Simulation summary

r2SCAN gives the V(C) (q = 0) defect (next to 3 Mo and 3 Nb) in Mo₂NbTaC₃ (space group R3m) (relative to the pure elements, supercell of 28 atoms) an E_f of -0.16 eV. rVV10 predicts that the S(Sb) (q = 0) defect in Bi₂Sb₂S₃ (space group R3̄m) (relative to the pure elements, supercell of 28 atoms) has an E_f of -0.15 eV. AM05 gives the Mg(Y) (q = 0) defect in CuAgIrY₃Mg₃ (space group P3) (relative to the pure elements, supercell of 27 atoms) (remark: doubtful: it includes the strain energy of another functional's geometry) an E_f of 0.87 eV. r2SCAN+D4 gives the V(Cd) (q = 0) defect (site 1 of 3) in Cd₅Rb₂As₄ (space group Cmcm) (relative to the pure elements, supercell of 44 atoms) (remark: doubtful: it includes the strain energy of another functional's geometry) an E_f of 1.81 eV.